1. substitutional nitrogen (N_O) near the interface in an amorphous Al₂O₃-on-InGaZn₄O₇ stack, both layers amorphous, 2.2 Å into the a-InGaZn₄O₇ from interface 1: HSE06 (remark: one site in one model; includes a wider rearrangement of the stack; this method missed its lab check) trap energy E_T − E_V for the +5/+4 transition, with respect to the a-InGaZn₄O₇ valence band 1.15 eV, trap energy E_T − E_V for the +4/0 transition, with respect to the a-InGaZn₄O₇ valence band 1.44 eV
2. interstitial C near the a-HfO₂/a-InGaZn₄O₇ interface, 4.5 Å into the amorphous InGaZn4O7 from interface 2, bonded to 3 O at charge +4, bonded to 1 Ga + 2 O at charge +2: HSE06 (remark: one site in one model; the glass itself may hold the carrier; not converged with the cell's size; this method missed its lab check) trap energy E_T − E_V for the +4/+2 transition, with respect to the a-InGaZn₄O₇ valence band 2.29 eV, E_CBM(a-InGaZn₄O₇) − ε(+4/+2) 0.19 eV, trap energy E_T − E_V for the +4/+2 transition, with respect to the a-HfO₂ valence band 2.32 eV, E_CBM(a-HfO₂) − ε(+4/+2) 3.24 eV